Calculated properties

HfTaAlC (space group P63mc) | r2SCAN | density 10.84 g/cc | energy above the lowest-energy combination of other phases 27 meV/atom | cohesive energy per atom 7.08 eV per atom | DOS at E_F 0.29 per eV per atom
Ca3Ir4Ge4 (space group I-43m, no. 217) | r2SCAN | density 8.99 g/cc | energy above the lowest-energy combination of other phases -1 meV/atom | cohesive energy per atom 5.32 eV per atom | DOS at E_F 0.59 per eV per atom
LuNi4As2 (space group P42/mnm, no. 136) | r2SCAN | density 9.81 g/cc | energy above the lowest-energy combination of other phases -6 meV/atom | cohesive energy per atom 4.72 eV per atom | DOS at E_F 0.64 per eV per atom
BaAl4 (space group I4/mmm, no. 139) | r2SCAN | density 3.45 g/cc | energy above the lowest-energy combination of other phases -106 meV/atom | cohesive energy per atom 3.56 eV per atom | DOS at E_F 0.23 per eV per atom; vs observed: density 3.54 g/cm³ (X-ray density)
Ba3Fe2O6 (space group I4/mmm, no. 139) | r2SCAN+U | density 5.98 g/cc | energy above the lowest-energy combination of other phases -14 meV/atom
B2 ScZn | r2SCAN | density 4.96 g/cc | energy above the lowest-energy combination of other phases -56 meV/atom | cohesive energy per atom 3.16 eV per atom | DOS at E_F 0.75 per eV per atom
CaNbO4 (space group P-1) | r2SCAN+rVV10 | density 3.92 g/cc | energy above the lowest-energy combination of other phases 79 meV/atom | cohesive energy per atom 6.28 eV per atom
Ti4Cd2N (space group Fd-3m, no. 227) | r2SCAN+rVV10 | density 6.64 g/cc | energy above the lowest-energy combination of other phases 250 meV/atom | cohesive energy per atom 4.32 eV per atom | DOS at E_F 0.60 per eV per atom
Tl2PbZrSe4 (space group C2/c, no. 15) | r2SCAN | density 7.38 g/cc | energy above the lowest-energy combination of other phases -10 meV/atom | cohesive energy per atom 3.82 eV per atom
AgCd2AlTe4 (space group I-42m, no. 121) | r2SCAN | density 5.49 g/cc | energy above the lowest-energy combination of other phases 1 meV/atom | cohesive energy per atom 2.71 eV per atom
La4Bi3Te (space group I4/mmm, no. 139) | r2SCAN | density 7.50 g/cc | energy above the lowest-energy combination of other phases -1 meV/atom | cohesive energy per atom 4.57 eV per atom | DOS at E_F 0.31 per eV per atom
Sr16Mn7RuMo8O48 (space group P-1) | r2SCAN+U | density 5.57 g/cc | energy above the lowest-energy combination of other phases 10 meV/atom
SrRh2Zn9 (space group I41/amd) | r2SCAN | density 7.63 g/cc | energy above the lowest-energy combination of other phases 5 meV/atom | cohesive energy per atom 2.50 eV per atom | DOS at E_F 0.41 per eV per atom
CuSn2As3 (space group Cc, no. 9) | r2SCAN+rVV10 | density 5.77 g/cc | energy above the lowest-energy combination of other phases -27 meV/atom | cohesive energy per atom 3.47 eV per atom | DOS at E_F 0.01 per eV per atom
Ti2Pd3 (space group Cmcm, no. 63) | r2SCAN | density 8.94 g/cc | energy above the lowest-energy combination of other phases -1 meV/atom | cohesive energy per atom 4.95 eV per atom | DOS at E_F 0.67 per eV per atom
Hg2CdSeS2 (space group Cmc21) | r2SCAN | density 6.76 g/cc | energy above the lowest-energy combination of other phases 34 meV/atom | cohesive energy per atom 2.13 eV per atom
scheelite-type AgTcO4 (space group I41/a) | r2SCAN | density 5.52 g/cc | energy above the lowest-energy combination of other phases -154 meV/atom | cohesive energy per atom 4.64 eV per atom
LuTaO4 (space group Pbcn, no. 60) | r2SCAN+rVV10 | density 9.09 g/cc | cohesive energy per atom 7.60 eV per atom; vs observed: LuTaO4 (phase not stated): density 9.75 g/cm³
CuSi (space group Immm, no. 71) | r2SCAN | density 5.52 g/cc | energy above the lowest-energy combination of other phases 128 meV/atom | cohesive energy per atom 4.20 eV per atom | DOS at E_F 0.24 per eV per atom
beta-TeO2 (space group Pbca) | r2SCAN+D4 | density 5.73 g/cc | energy above the lowest-energy combination of other phases -59 meV/atom; vs observed: density 5.91 g/cm³ (tellurite)
ScHf4N4 (space group I4/m, no. 87) | PBEsol | density 11.87 g/cc | energy above the lowest-energy combination of other phases 34 meV/atom | DOS at E_F 0.33 per eV per atom
Ti2IrAl3 (space group P63/mmc, no. 194) | r2SCAN | density 6.59 g/cc | energy above the lowest-energy combination of other phases 56 meV/atom | cohesive energy per atom 5.26 eV per atom | DOS at E_F 0.51 per eV per atom
Li2In2SiSe6 (space group Cc) | r2SCAN+rVV10 | density 4.47 g/cc | energy above the lowest-energy combination of other phases -10 meV/atom | cohesive energy per atom 3.57 eV per atom; vs observed: density 4.489 g/cm³ (monoclinic, from X-ray cell)
VBr3 (space group P-1, no. 2) | r2SCAN+U+rVV10 | density 4.39 g/cc | energy above the lowest-energy combination of other phases -59 meV/atom; vs observed: VBr3 (BiI3 type, R-3): density 4.2 g/cm³ (298 K, pycnometer)
Ba15SrCu8O24 (space group C2, no. 5) | r2SCAN+U | density 6.22 g/cc | energy above the lowest-energy combination of other phases 4 meV/atom
Mg2AsN3 (space group Cmc21, no. 36) | r2SCAN+rVV10 | density 3.85 g/cc | energy above the lowest-energy combination of other phases -160 meV/atom | cohesive energy per atom 4.22 eV per atom
Ti4NbN5 (space group I4/m, no. 87) | r2SCAN | density 6.04 g/cc | energy above the lowest-energy combination of other phases 39 meV/atom | cohesive energy per atom 6.69 eV per atom | DOS at E_F 0.35 per eV per atom
Ca4Ag3Zn (space group Pmm2, no. 25) | r2SCAN | density 4.28 g/cc | energy above the lowest-energy combination of other phases 6 meV/atom | cohesive energy per atom 2.59 eV per atom | DOS at E_F 0.55 per eV per atom
SrZnO2 (space group Pnma, no. 62) | r2SCAN | density 5.59 g/cc | energy above the lowest-energy combination of other phases -13 meV/atom | cohesive energy per atom 4.56 eV per atom
Cu8HgMn7O16 (space group P-1, no. 2) | r2SCAN+U | density 5.85 g/cc | energy above the lowest-energy combination of other phases 65 meV/atom | DOS at E_F 0.19 per eV per atom
AgGaS2 (space group Pna21, no. 33) | r2SCAN | density 4.64 g/cc | energy above the lowest-energy combination of other phases -68 meV/atom | cohesive energy per atom 3.52 eV per atom; vs observed: AgGaS2 (chalcopyrite, I-42d): density 4.72 g/cm³ (X-ray)
Sc6SbS5 (space group C2/m, no. 12) | r2SCAN | density 4.03 g/cc | energy above the lowest-energy combination of other phases 66 meV/atom | cohesive energy per atom 5.35 eV per atom | DOS at E_F 0.48 per eV per atom